RuAl (CsCl structure) Σ3 (112)[1-10] STGB containing S substituted for Al (areal solute density 4.59 atoms/nm²) was studied in DFT-r2SCAN, where its smallest distance between an sulfur atom and any ruthenium atom equals 2.30 Å, its smallest distance between an sulfur atom and any aluminum atom equals 2.78 Å, its net atomic charge of the S solute from Bader analysis equals -0.65 e and its grain boundary expansion relative to the clean boundary, measured along the boundary normal equals 0.00 Å.
a single Cu adatom on Cu(100) under 3% biaxial tensile strain was studied in transition-state theory on PBEsol with r2SCAN+rVV10's prefactor (remark: not checked against measurements; the prefactor is assumed, and may be tenfold off), where its k_ex per path, adatom ↔ surface atom (T = 25 °C) equals 170 s⁻¹, its k_ex per path, adatom ↔ surface atom (T = 100 °C) equals 21000 s⁻¹, its k_ex per path, adatom ↔ surface atom (T = 250 °C) equals 4.9e+06 s⁻¹ and its k_ex per path, adatom ↔ surface atom (T = 400 °C) equals 1e+08 s⁻¹.
La5Cu4P4O4Cl2 in I4/mmm, no. 139 (DFT-r2SCAN optimised crystal structure) was studied in r2SCAN+SOC, where its ρ₀λ product along a (constant mean free path approximation) equals 35.6 ×10⁻¹⁶ Ω m², its (ρ₀λ)_c, constant mean free path equals 15400 ×10⁻¹⁶ Ω m² and its resistivity times electron mean free path (same λ for all states, from the directional mean of the conductivity) equals 53.3 ×10⁻¹⁶ Ω m².
The etch step (*Si)3SiH + H2(g) → (*Si)2SiH2 + *SiH (H2 breaking the Si-Si back bond) on Si(111), with one H on each top Si atom (1.15 nm² cell) was studied in RPBE//r2SCAN+rVV10 (remark: r2SCAN+rVV10 missed its lab check on barriers), where its E(TS) − E(adsorbed state) equals 2.90 eV, its apparent activation barrier relative to the separated reactants equals 2.90 eV and its reverse activation energy equals 1.79 eV.
Within r2SCAN+rVV10, one Kr atom in hydrogenated amorphous silicon nitride (a-SiN:H, 20 at.% H, Si44N62H26 supercell) (passing through the bottleneck of one cell (ring of 7 Si and 7 N), centred 1.71 Å from the nearest atom of the undeformed glass, tightest contact Kr to H at 2.42 Å) (remark: not checked against measurements; the glass is a bond-switching model; bonds of the glass change) is found to have a permeation barrier (highest point on the lowest-barrier path through the glass, relative to the free gas) of 4.23 eV, an E_TS − E_min for diffusion (TS: highest point of the easiest path through the glass, min: lowest-energy site) of 3.50 eV and a ZPVE contribution to the permeation energy barrier of 0.03 eV.
Within DFT-HSE06, H adatom defect on a suspended 1T-ZrS2 monolayer (remark: such sites, shapes and spins missed their lab check) is found to have a total spin magnetization for charge state +1 of 0.0 Bohr magnetons, a nearest-neighbour H–S distance in charge state +1 of 1.34 Å, a height of the H atom above the outermost atomic plane (q = +1) of 1.29 Å, a Bader charge of the H atom in charge state +1 of 0.09 e, a total spin magnetization for charge state -1 of 0.0 Bohr magnetons and a nearest-neighbour H–Zr distance in charge state -1 of 1.81 Å.
A Zn atom (bonded to 4 O; 3.65 Å from the defect) at interstitial H (charge -1; as a hydroxyl; nearest metals Zn at 2.5 Å, Ga at 2.7 Å, Ga at 2.8 Å, Zn at 2.8 Å and In at 2.9 Å) in a-InGaZnO4 (cooling rate 3 K/ps) was studied in DFT-r2SCAN (remark: not checked against measurements; a learned potential made the glass; metals trap two of the electrons, and in HSE06 such forms are almost never as stable as charge +1; without the cell's charged background, about 0.2 eV higher per unit of positive charge; with the core hole its sign may differ), where its initial-state Zn 1s core-level shift (CLS) from the mean Zn binding energy in the defect-free film equals -0.23 eV and its ΔE_B(Zn 1s, initial state) with respect to the same site in the defect-free cell equals 0.08 eV.
Substitutional C on the Si site at the (4,4) quadruple Shockley stacking fault on the (0001) plane in SiC (carborundum) in P63mc, no. 186 (polytype 4H, Zhdanov numbers along the outward normal of the Si face, net charge 0) was studied in r2SCAN (VASP), where its Bader charge on C at the site closest to the fault plane equals 0.1 e, its shortest carbon–carbon interatomic distance for the site closest to the fault equals 1.679 Å, its off-center displacement of C at the site closest to the fault plane equals 0.01 Å, its Bader charge of C far from the fault equals 0.1 e, its minimum C–C separation far from the fault plane equals 1.677 Å and its C off-site displacement (far from the fault plane) equals 0.01 Å.
the gas-phase reaction ScCl2(OEt) → ScCl2 + OEt was studied in a collision-limit estimate on ωB97M-V//PBE0-D3(BJ) (remark: not checked against measurements; unsure, as CCSD(T) disagrees), where its common logarithm of an upper bound on the high-pressure-limit rate constant in s⁻¹ at 200 °C equals -33.9, its common logarithm of an upper bound on the high-pressure-limit rate constant in s⁻¹ at 300 °C equals -24.7 and its common logarithm of an upper bound on the high-pressure-limit rate constant in s⁻¹ at 400 °C equals -18.3.
CHNH2* → CNH2* + H* on Co(0001) was studied in optB88-vdW//rev-vdW-DF2 (remark: not checked against measurements), where its surface reaction energy ΔE, each adsorbate in its own cell equals -0.61 eV.
The reaction Si-H + NH3 → Si-NH2 + H2 of one molecule with one Si-H bond in Si36N22C28H54 model of a-SiCN:H at 39 at% H (for one reaction site picked to give a low-energy transition state, where H bonded to 1 Si is displaced from Si bonded to 2 H, 1 N and 1 C, breaking a 1.5 Å bond) was studied in r2SCAN+rVV10 (remark: the glass is a bond-switching model; the highest of 2 saddles), where its calculated HOMO–LUMO gap of the transition-state cell at Γ equals 3.67 eV.
An In atom (neighbours O at 2.18, 2.19, 2.20, 2.21, 2.24 and 2.31 Å; nearest metal In at 3.27 Å; 4.57 Å from the defect) at an O vacancy holding two H (charge +1; as one H on metal and a hydroxyl; the missing O was bonded to 2 Ga and 2 Zn; nearest metals Zn at 1.7 Å, Ga at 1.9 Å, Ga at 2.3 Å, Zn at 2.5 Å and Ga at 3.4 Å) in amorphous phase of In-Ga-Zn-O with 1:3:2 cation stoichiometry was studied in DFT-r2SCAN (remark: not checked against measurements; a learned potential made the glass; it may ionize in a larger cell; this method's Ga and In couplings were 30 to 70% too small in two measured radicals; the isotropic part lacks core polarization; this form is never the stable one in HSE06), where its a_iso(¹¹⁵In) equals 310 MHz, its principal value of A(¹¹⁵In) with the smallest magnitude equals 307 MHz, its principal value of A(¹¹⁵In) with the second-largest magnitude equals 307 MHz and its principal ¹¹⁵In hyperfine coupling constant of greatest magnitude equals 317 MHz.